Calculated properties

Q: What does GGA-PBEsol give for the (010) surface of Au3Ag (space group C2/m) (8.6 Å film)?
A: The density of electronic states g(E) within roughly 0.2 eV on either side of the Fermi level is 0.267 states/eV per atom.

Q: What does vdW-DF-cx give for 2H-TaS2 (space group P63/mmc)?
A: The density of electronic states g(E) within roughly 0.2 eV on either side of the Fermi level is 0.763 states/eV per atom.

Task: estimate the GGA-PBE result for a (001) film of ZrNi (about 8 Å thick, with Al for the outermost Ni).
Answer: density of electronic states g(E) within roughly 0.2 eV on either side of the Fermi level 0.962 states/eV per atom

Q: What does PET-OMAD-S (machine-learned potential) give for a (1 0 0)-oriented surface of Hf3CN2 (space group C2/m, monoclinic) (14.6 Å film)?
A: The specific surface energy is 3.54 J m⁻².